Compound; Space group; Functional; Isolated monolayer bandgap (HSE06) [eV]
MgBi2Te4; R-3m, rhombohedral; HSE06; 1.64